With r2SCAN meta-GGA, we obtain for Rh$_{2}$Pt$_{7}$B [P6$_{3}$/mmc] a density of 18.53 g/cm³, an energy relative to competing phases of 10 meV per atom, an atomization energy per atom of 5.78 eV/atom and an electronic DOS g(E$_{F}$) of 1.39 per eV per atom. With r2SCAN+rVV10, we obtain for Tl$_{4}$OBr$_{2}$ [I4/mmm] a density of 7.22 g/cm³, an energy relative to competing phases of 169 meV per atom and an atomization energy per atom of 2.84 eV/atom.